MACE-MPA-0 (machine-learned potential) run on WTiO4 (P21212) (remark: without LO-TO splitting) finished: ω_max(Γ) = 632 cm^-1
PBEsol run on (10-10)-oriented V4Au2CN surface (P-3m1), 7.6-Å-thick slab finished: electron work function = 3.8 eV
PBEsol run on W4MoO12 (I4/mmm), V substituting for W, 1 in 8 finished: energy of substitution = -1.2 eV
PBEsol run on Li4Rh2AlGa (P-4m2) finished: R(589 nm) = 68.37 %, refractive index at 589 nm = 1.646, optical extinction coefficient at a wavelength of 193 nm = 1.116
r2SCAN run on Ni2CuIn (I4/mmm) finished: DOS near E_F (about ±0.2 eV) = 0.348 states/eV per atom, ⟨v_F⟩ = 6.894 10⁵ m/s
PBEsol run on Zr5NbC5 (C2/m), (100) surface, 14.7 Å film finished: electron work function = 3.5 eV
r2SCAN run on InHf2Zr3N4 (C2/m) finished: volume = 15 Å³/atom
PBEsol run on Ni2AuZn (Pmmn) finished: lowest zone-centre optic mode frequency (negative when imaginary) = 73.92 cm^-1
PBEsol run on Y2PdGa (P4/mmm) finished: calculated E_g = 0.0 eV
PBE0@PBE run on GaSe, S(Se) defect in a sheet, site fraction 1/18 finished: IP = 6.5 eV
r²SCAN+rVV10 run on TlCdSbBr6 (P312), (11-20) surface, 3.6 Å film finished: surface energy per unit area = 0.2 J/m^2
AM05 run on BiTaO4 (P-1), Hf(Ta) defect (site 2 of 2), site fraction 1/4 (remark: doubtful: the moment doesn't fit the electron count, so bands are partly filled on this k-mesh) finished: total magnetic moment per cell = 0.882 μB, maximum local spin moment = 0.158 μB
LDA run on Mg3Zn5Se4Te4 (Pm), Cd(Zn) defect (site 1 of 5), site fraction 1/10 (remark: doubtful: it includes the strain energy of another functional's geometry) finished: energy of substitution = 0.1 eV
HSE06 run on (010)-oriented ScHf2Zr3N6 surface (C2/m), 14.4-Å-thick slab finished: DOS near E_F (about ±0.2 eV) = 0.313 states/eV per atom
SCAN+rVV10 run on Ta3TiRu2Rh2Co4Al4 (Fmm2) finished: DOS near E_F (about ±0.4 eV) = 0.322 states/eV per atom, spin polarization near the Fermi level = 97.38 %, maximum local spin moment = 1.365 μB
mBEEF run on ZnMn3O7 (R-3) (remark: not the ground state) finished: maximum local spin moment = 2.847 μB
PBEsol run on BeAg2SiSe4 (I-4), Zn(Ag) defect (site 1 of 2), site fraction 1/10 finished: energy of substitution = 0.7 eV
r2SCAN run on In5AlP4Sb2 (Pmm2), neutral In-on-P antisite (site 1 of 3), 24-atom cell finished: average outward movement of the atoms coordinating the defect site = 0.175 angstrom, displacement d_max of the most displaced host atom = 0.306 angstrom
HSE06 run on BaNiRuGe2 (I-4m2), Ru(Ni)[0] defect, 25-atom supercell, referenced to the pure elements (remark: doubtful: it includes the strain energy of another functional's geometry) finished: defect formation energy = 0.1 eV
WC run on (100)-oriented Mn2Sn3O8 surface (C2/m), 10.0-Å-thick slab (remark: doubtful: it includes the strain energy of another functional's geometry) finished: surface energy per unit area = 0.5 J/m^2
r2SCAN run on Ni3Si (I4/mmm), (100) surface, 3.5 Å film finished: mean NN distance = 2.308 angstrom, distance between the top and bottom atomic planes of the slab = 2.430 angstrom, minimum distance between any two atoms = 2.273 angstrom
r²SCAN+rVV10 run on Ag6ZnSn2 (Immm), Zn(Ag)[0] defect (11-fold site), 27-atom supercell, referenced to the pure elements finished: defect formation energy = 0.0 eV
PBEsol run on (010)-oriented Zr3Pt3ZnAl2 surface (Amm2), 12.2-Å-thick slab finished: surface energy per unit area = 2.2 J/m^2
r2SCAN run on L12 CrPd3 (Pm-3m) finished: DOS near E_F (about ±0.4 eV) = 1.060 states/eV per atom, maximum local spin moment = 3.524 μB